PbMnGe₂Cl₈ [No. 2] by r²SCAN+U+rVV10 => electron mass 6° off the [11̄1] direction 1.1 m0, electron mass 9° off the [110] direction 1.6 m0, electron mass 12° off the [11̄1̄] direction 5.2 m0
ScCoZn2 [Cmcm] by r²SCAN => K0 94 GPa
Ba2PdZnAl6 [R-3m] by r²SCAN => aluminum 3p occupation number per atom 2.5, aluminum 3p band centre (filled states only, Fermi level at zero) -3.09 eV
CsNaPtH₆ [No. 149] by r²SCAN shifted to the HSE06 gap => refractive index perpendicular to the c axis at 589 nm 1.76, real part of the refractive index for E ∥ c at 589 nm 1.79
Sr₆Rh₂NI₃ [No. 12] by r²SCAN+rVV10 => ΔE_hull 47 meV per atom, atomisation energy per atom 3.70 eV atom⁻¹, theoretical density 5.12 g/cm^3, heat of formation with spin-orbit effects included -0.984 eV atom⁻¹
MgMnRu₂C [No. 123] by r²SCAN => mean Bader atomic volume of magnesium 5.4 Å^3, mean Bader atomic volume of manganese 12.2 Å^3, mean Bader atomic volume of ruthenium 19.4 Å^3, mean Bader atomic volume of carbon 8.4 Å^3
ScPO4 [P63mc] by r²SCAN + spin-orbit coupling => VB spin splitting 0.00 meV, spin-splitting energy ΔE (CB) 0.00 meV
KCu(HSeO3)2Cl [P2/c] by r²SCAN+U => Cu NQCC (absolute value) 94.9 MHz, highest pure quadrupole resonance frequency of copper 50.2 MHz, Vzz at the H nucleus 2.70 ×10²¹ V/m², (Vxx − Vyy)/Vzz at the H site 0.14, H NQCC (absolute value) 0.186 MHz, highest pure quadrupole resonance frequency of hydrogen 0.146 MHz
Cs₂KMnCl₆ [No. 139] by HSE => computed direct band gap 1.71 eV
MgIn₄Sn [No. 187] by r²SCAN => absorptive part ε2 of the interband dielectric function averaged from 800 to 2500 nm 79
Bi₂NiZrO₆ [No. 14] by HSE => computed band-gap energy 3.86 eV
V₅Ru₃ [No. 65] by r²SCAN => mean net atomic charge of V from Bader analysis 0.81 e, mean net atomic charge of Ru from Bader analysis -1.36 e
C₃₂H₂₀Cu₂Mo₄N₄O₁₇ [No. 2] by r²SCAN+rVV10 => mean Bader atomic volume of nitrogen 12.5 Å^3, mean Bader atomic volume of hydrogen 6.2 Å^3, mean Bader atomic volume of copper 10.5 Å^3, mean Bader atomic volume of molybdenum 9.4 Å^3, mean Bader atomic volume of carbon 10.0 Å^3, mean Bader atomic volume of oxygen 15.7 Å^3
C₁₁H₂₁AuCl₄N₂ [No. 36] by r²SCAN+rVV10 => nearest-neighbour H–C distance 1.07 Å, nearest-neighbour N–C distance 1.33 Å, nearest-neighbour Au–Cl distance 2.30 Å
PdGa₂I₄Br₂Cl₂ [No. 12] by r²SCAN+rVV10 => I NQCC (absolute value) 998 MHz, highest pure quadrupole resonance frequency of iodine 295 MHz, Vzz at the Br nucleus 41.6 ×10²¹ V/m², (Vxx − Vyy)/Vzz at the Br site 0.01, Br NQCC (absolute value) 310 MHz, highest pure quadrupole resonance frequency of bromine 155 MHz
Ba₄AsI₅ [No. 12] by r²SCAN+rVV10 => nearest-neighbour Ba–As distance 3.28 Å, nearest-neighbour Ba–I distance 3.41 Å